Crystal, Space group, Theory, Elastic shear modulus [GPa], Young's modulus [GPa]
Fe3 Mn2 Zr1, "R3m, No. 160", DFT-r2SCAN, 80, 197